T′-lanthanum cuprate, +1% biaxial strain in the (001) plane by vdW-DF3-opt1 -> near-Fermi-level density of states (DOS, window half-width ≈ 0.2 eV) 0.156 states/eV per atom, energy relative to the unstrained structure 2.584 meV/atom, average in-plane normal stress (+ tensile, − compressive) 3.180 GPa
Hf3Pt2 (P-3m1) by r2SCAN -> near-Fermi-level density of states (DOS, window half-width ≈ 0.2 eV) 0.881 states/eV per atom
SiGa (Amm2, #38) by HSE06 -> near-Fermi-level density of states (DOS, window half-width ≈ 0.2 eV) 0.289 states/eV per atom
Ti-Ag-Cu-Al compound Ti2AgCuAl2 (P-6m2, #187) by HSE06 -> near-Fermi-level density of states (DOS, window half-width ≈ 0.2 eV) 0.632 states/eV per atom
Nb-Ni-Mo compound Nb3NiMo4 (P4/mmm, #123) by HSEsol -> near-Fermi-level density of states (DOS, window half-width ≈ 0.2 eV) 0.560 states/eV per atom
BaZnSnSi2 (barium zinc tin silicide) (I-4m2, #119), on the lattice of BaZnAlSi2 by vdW-DF3-opt1 -> near-Fermi-level density of states (DOS, window half-width ≈ 0.2 eV) 0.497 states/eV per atom
Cu3Au-type VIr3, at 6 GPa by MS2 -> near-Fermi-level density of states (DOS, window half-width ≈ 0.2 eV) 0.462 states/eV per atom, average vF 5.346 10⁵ m/s
Hf-Ti-Fe compound HfTiFe4 (F-43m, #216) by LDA (remark: doubtful) -> near-Fermi-level density of states (DOS, window half-width ≈ 0.2 eV) 1.102 states/eV per atom, degree of spin polarisation around EF -9.11 %, maximum atom-resolved spin moment 1.691 μ_B
CaYGe2 (Amm2), on the lattice of CaYSi2 by HSEsol -> near-Fermi-level density of states (DOS, window half-width ≈ 0.2 eV) 0.422 states/eV per atom, average vF 4.607 10⁵ m/s
Sc-Y compound Sc2Y (I4/mmm, #139) by SCAN+rVV10 -> near-Fermi-level density of states (DOS, window half-width ≈ 0.2 eV) 1.834 states/eV per atom, average vF 2.335 10⁵ m/s
CoNiSi2 (P4mm) by AM05 -> near-Fermi-level density of states (DOS, window half-width ≈ 0.2 eV) 0.537 states/eV per atom, average vF 2.983 10⁵ m/s
Ga4N3As (P3m1, #156), -1.5% uniaxial strain along [1-100] by HSE06 -> near-Fermi-level density of states (DOS, window half-width ≈ 0.2 eV) 0.042 states/eV per atom, energy relative to the unstrained structure 2.186 meV/atom, σ_uniaxial (tensile > 0) -3.410 GPa
Ba-Sr-Zn compound BaSr3Zn2 (P4mm, #99) by optB88-vdW -> near-Fermi-level density of states (DOS, window half-width ≈ 0.2 eV) 0.846 states/eV per atom
WRu2Co (P4/mmm) by r2SCAN -> near-Fermi-level density of states (DOS, window half-width ≈ 0.2 eV) 0.816 states/eV per atom, average vF 4.107 10⁵ m/s, orientationally averaged unscreened plasma frequency 5.851 eV, in-plane Drude plasma frequency 6.073 eV, Drude plasma energy ħω_p along the c axis 5.380 eV, direction-averaged ρλ 7.485 10⁻¹⁶ Ω m²
Y-Cu-Al compound Y2CuAl3 (Cm, #8) by r2SCAN -> near-Fermi-level density of states (DOS, window half-width ≈ 0.2 eV) 0.595 states/eV per atom, orientationally averaged unscreened plasma frequency 3.314 eV, direction-averaged ρλ 18.53 10⁻¹⁶ Ω m²
Ga3AlAsSb3 (P3m1), -3% uniaxial strain along [11-20] by r2SCAN+SOC -> near-Fermi-level density of states (DOS, window half-width ≈ 0.2 eV) 0.018 states/eV per atom, energy relative to the unstrained structure 7.535 meV/atom, σ_uniaxial (tensile > 0) -2.985 GPa
Y-Sc-Au compound YScAu (I4mm, #107) by OFR2 -> near-Fermi-level density of states (DOS, window half-width ≈ 0.2 eV) 1.545 states/eV per atom, average vF 2.220 10⁵ m/s
Zr-Cd-Ga compound Zr4CdGa (I422, #97), -1% uniaxial strain along [110] by HSE06 -> near-Fermi-level density of states (DOS, window half-width ≈ 0.2 eV) 0.700 states/eV per atom, energy relative to the unstrained structure 0.952 meV/atom, σ_uniaxial (tensile > 0) -1.267 GPa
tetragonal YC2 (I4/mmm), +1% biaxial strain in the (001) plane by PBEsol -> near-Fermi-level density of states (DOS, window half-width ≈ 0.2 eV) 0.254 states/eV per atom, average vF 9.362 10⁵ m/s, energy relative to the unstrained structure 2.241 meV/atom, average in-plane normal stress (+ tensile, − compressive) 2.627 GPa
HfNbSe2Te2 (P-3m1) by SCAN+rVV10 -> near-Fermi-level density of states (DOS, window half-width ≈ 0.2 eV) 0.454 states/eV per atom
D022 vanadium trialuminide, +1% biaxial strain in the (110) plane, other dimensions held by AM05 -> near-Fermi-level density of states (DOS, window half-width ≈ 0.2 eV) 0.260 states/eV per atom, average vF 1.990 10⁵ m/s, energy relative to the unstrained structure 2.945 meV/atom, average in-plane normal stress (+ tensile, − compressive) 3.297 GPa
Sr-In-Bi compound SrIn4Bi2 (C2/m, #12) by r2SCAN -> near-Fermi-level density of states (DOS, window half-width ≈ 0.2 eV) 0.487 states/eV per atom
Ag-Al compound Ag2Al7 (P-31m, #162) by AM05 (remark: doubtful) -> near-Fermi-level density of states (DOS, window half-width ≈ 0.2 eV) 0.312 states/eV per atom
Li-Tl compound Li3Tl (Fm-3m, #225) by HSE06 -> near-Fermi-level density of states (DOS, window half-width ≈ 0.2 eV) 0.339 states/eV per atom, average vF 9.821 10⁵ m/s
Sr2ZnSi3 (strontium zinc silicide) (Cm, #8) by r2SCAN -> near-Fermi-level density of states (DOS, window half-width ≈ 0.2 eV) 0.209 states/eV per atom
Ca-Zn-Ga compound CaZnGa (P6_3/mmc, #194) by HSE06 -> near-Fermi-level density of states (DOS, window half-width ≈ 0.2 eV) 0.378 states/eV per atom, Hill-averaged shear modulus GH 37.69 GPa, Young's modulus (Voigt–Reuss–Hill average) 88.59 GPa, single-crystal elastic constant C11 131.8 GPa, single-crystal elastic constant C12 17.93 GPa, single-crystal elastic constant C13 26.90 GPa
CrSn4 (Im-3m), on the lattice of CrAl4 by LAK -> near-Fermi-level density of states (DOS, window half-width ≈ 0.2 eV) 0.337 states/eV per atom, degree of spin polarisation around EF 18.57 %, maximum atom-resolved spin moment 2.124 μ_B
Hf2V3Pt (R-3m), -1.5% uniaxial strain along [0001] by HSEsol+SOC -> near-Fermi-level density of states (DOS, window half-width ≈ 0.2 eV) 0.637 states/eV per atom, energy relative to the unstrained structure 3.061 meV/atom, σ_uniaxial (tensile > 0) -3.987 GPa
Mg-Ti-In compound Mg3Ti3In2 (Amm2, #38) by PBEsol -> near-Fermi-level density of states (DOS, window half-width ≈ 0.2 eV) 0.762 states/eV per atom
Ba-Zr-Ag compound BaZrAg (P4/nmm, #129) by HISS+SOC -> near-Fermi-level density of states (DOS, window half-width ≈ 0.2 eV) 1.105 states/eV per atom
TaNbW2C2 (tantalum niobium tungsten carbide) (Pm, #6) by PBEsol -> near-Fermi-level density of states (DOS, window half-width ≈ 0.2 eV) 0.384 states/eV per atom, Hill-averaged shear modulus GH 165.6 GPa, Young's modulus (Voigt–Reuss–Hill average) 417.7 GPa, orientationally averaged unscreened plasma frequency 5.525 eV, direction-averaged ρλ 10.69 10⁻¹⁶ Ω m², νH 0.261
Ta2SiC (R-3m, #166), on the lattice of Ta2GaC by r2SCAN -> near-Fermi-level density of states (DOS, window half-width ≈ 0.2 eV) 0.647 states/eV per atom, average vF 5.223 10⁵ m/s, orientationally averaged unscreened plasma frequency 6.432 eV, in-plane Drude plasma frequency 6.451 eV, Drude plasma energy ħω_p along the c axis 6.392 eV, direction-averaged ρλ 7.554 10⁻¹⁶ Ω m²